Computed values

- Si(100)-(2×1) surface with every surface dimer terminated by one H per atom, etch step (*Si)2SiBr2 + Br(g) → (*Si)SiBr3 + *Si• (Br• breaking the Si-Si back bond; once the site has reacted with 1 HBr), in-plane supercell area: 1.18 nm2: r2SCAN+rVV10 (remark: the path was followed in a higher electronic state) equilibrium length of the newly formed Si-Br bond in the optimized product structure 2.23 angstrom